Calculated properties

compound & symmetry & case & functional & surface energy [J/m²] & experiment \\
\hline
Zn7Ag6 & I4/mmm, No. 139 & (112) face & PBEsol & 1.1 & - \\
Ge2Te3 & P-31m, No. 162 & (10-13) face & r²SCAN+D4 & 0.2 & - \\
IrSrAs2 & Cmcm, No. 63 & (010) face & r2SCAN & 0.7 & - \\
MnMg3Te4 & P-4m2, No. 115 & (114) face & r2SCAN & 0.4 & - \\
YGe3 & Cmcm & (041) surface & PBEsol & 1.0 & - \\
bcc Fe & Im-3m & (110) surface & r2SCAN & 2.5 & Fe (bcc, Im-3m): mean surface energy 2.1 J/m² \\
NdNiSi2 & Cmcm & (100) surface, no spin & r2SCAN & 1.6 & - \\
GaMg4Na & Pmma, No. 51 & (001) face & r2SCAN & 0.4 & - \\